Calculated properties

According to a mean-field microkinetic model on rev-vdW-DF2 (worse than guessing on published processes), AB-type thermal ALD of Rh on the Rh(100) surface (A = Rh(hfac)(CO)₂, B = O₂) (doses: 10 Pa for 2 s then 100 Pa for 10 s, with 5 s purges, hfac: hexafluoroacetylacetonate) (remark: this model missed its lab check; depends on steps whose barriers are unknown; the model has no sink for the precursor's carbon, so any that stays limits growth; saturation is unsure, as dense layers rebuild the surface; no growth of Rh, with solid RhO2 favoured; that may be false, as this functional puts deposition too far uphill) has a net growth per cycle of rhodium at a deposition temperature of 100 °C of 0.00 atoms/nm² and a net growth per cycle of rhodium at a deposition temperature of 200 °C of 0.00 atoms/nm².
At the level of a mean-field microkinetic model on optB88-vdW//rev-vdW-DF2 (worse than guessing on published processes), thermal ALD of RhSi on Si-terminated MnP-type RhSi(011) (axes b < a < c) from Rh(acac)3, then SiHCl3, then H2 (doses: 10 Pa for 2 s then 100 Pa for 10 s then 100 Pa for 10 s, with 5 s purges, acac: acetylacetonate) (remark: this model missed its lab check; growth from the precursor alone may be false; the model has no sink for the precursor's carbon, so any that stays limits growth; some by-products' volatility is assumed; no growth of RhSi; that may be false, as this functional puts deposition too far uphill) shows a net growth per cycle of rhodium at a deposition temperature of 100 °C of 0.00 atoms/nm² and a net growth per cycle of silicon at a deposition temperature of 100 °C of 0.00 atoms/nm².